| Formula | Case | Theory | Remark | Result |
|---|---|---|---|---|
| In_P close to the Al<sub>2</sub>O<sub>3</sub>–InP(001) interface, InP In-terminated | 4.7 Å into the InP from interface 2, the lower cation-terminated (001) face of InP against Al2O3, at a site bonded to 4 In | HSE | one site in one model; a metastable level; this method missed its lab check | thermodynamic charge-state transition energy (+1/0) measured from the valence band top of amorphous Al<sub>2</sub>O<sub>3</sub> 1.78 eV; separation between the amorphous Al<sub>2</sub>O<sub>3</sub> conduction-band edge and the +1/0 trap level, E<sub>C</sub> − E<sub>t</sub> 3.66 eV |
| AlN(10-10) with 1 ML of NH<sub>2</sub> on Al and 1 ML of H on N (1 ML = one per top-layer atom of that element) | Cl atom (in Cl3Ti; bonded to Ti; accepting 2 H bonds from N; one of 2 alike) of the adsorbed product of the step N-H* + TiCl4 → N-TiCl3* + HCl, coverage 1.08 per nm² | r2SCAN on r2SCAN+rVV10 geometries | the product may have lower forms | ground-state Bader charge of Cl -0.72 e; Bader charge of Cl with the core hole (hole charge included) 0.02 e; change in adsorbate Bader electron population from the ground state to the core-hole state (overestimates electron transfer) 0.20; initial-state Cl 2p3/2 CLS range over like atoms (max − min) 0.10 eV |
| suspended 6-cation-layer-thick TiO<sub>2</sub> membrane cut parallel to the (101) plane of anatase (I41/amd) | 2×1 cell, bare, doped with 1 Zr for Ti per 39 Å² cell, dopants in the outermost cation layer | one-shot HSE06 on r2SCAN+rVV10 orbitals and geometries | not checked against measurements | solution energy (taking up monoclinic ZrO2 and giving off rutile TiO2) 0.420 eV per Zr |
| bare Co(0001) | surface Co atom (bonded to 9 Co, and to N of the adsorbate; 0.2 Å above the adsorbate-free surface's top heavy atom) beside intact adsorbed N2, coverage 1.19 per nm² | RPBE ΔSCF on r2SCAN+rVV10 geometries | about the mean of a spin-split line | binding energy offset of the cobalt 2p3/2 photoemission peak from the substrate's own peak 0.03 eV |